{"formula": "a-B18Al12.8Y9.2O60", "xc": "r2SCAN+rVV10", "remark": "a learned potential made the glass", "mean Born charge (Al) [e]": 2.78, "mean Born charge (B) [e]": 2.15, "mean Born charge (O) [e]": -1.80, "mean Born charge (Y) [e]": 3.63}
{"formula": "a-Nb12.3La12Hf9O66.7", "xc": "r2SCAN+rVV10", "remark": "a learned potential made the glass", "mean Born charge (Hf) [e]": 5.02, "mean Born charge (La) [e]": 4.38, "mean Born charge (Nb) [e]": 5.63, "mean Born charge (O) [e]": -2.50}
{"formula": "amorphous In61Zn30Sn9 oxide", "xc": "r2SCAN+rVV10", "remark": "a learned potential made the glass", "mean Born charge (In) [e]": 3.26, "mean Born charge (O) [e]": -2.14, "mean Born charge (Sn) [e]": 3.99, "mean Born charge (Zn) [e]": 2.18}
{"formula": "amorphous C61H24B15 at 2.814 g/cm³", "xc": "r2SCAN+rVV10", "remark": "a learned potential made the glass; the glass is under strong stress", "mean Born charge (B) [e]": 1.01, "mean Born charge (C) [e]": -0.26, "mean Born charge (H) [e]": 0.00}
{"formula": "a-GeTeS (atomic ratio Ge:Te:S = 8:9:83)", "xc": "r2SCAN+rVV10", "remark": "a learned potential made the glass", "mean Born charge (Ge) [e]": 2.55, "mean Born charge (S) [e]": -0.36, "mean Born charge (Te) [e]": 1.06}
{"formula": "a-Nb10.7W10.4La5.8Si2O71", "xc": "r2SCAN+rVV10", "remark": "a learned potential made the glass", "mean Born charge (La) [e]": 4.59, "mean Born charge (Nb) [e]": 5.38, "mean Born charge (O) [e]": -2.05, "mean Born charge (Si) [e]": 3.78, "mean Born charge (W) [e]": 5.04}
{"formula": "a-GeTeSe (atomic ratio Ge:Te:Se = 26:40:34)", "xc": "r2SCAN+rVV10", "remark": "a learned potential made the glass", "mean Born charge (Ge) [e]": 2.35, "mean Born charge (Se) [e]": -1.47, "mean Born charge (Te) [e]": -0.31}
{"formula": "a-Si32.6B5.4Al3.8O16.9N41.4", "xc": "r2SCAN+rVV10", "remark": "a learned potential made the glass", "mean Born charge (Al) [e]": 2.74, "mean Born charge (B) [e]": 2.04, "mean Born charge (N) [e]": -2.29, "mean Born charge (O) [e]": -1.96, "mean Born charge (Si) [e]": 3.27}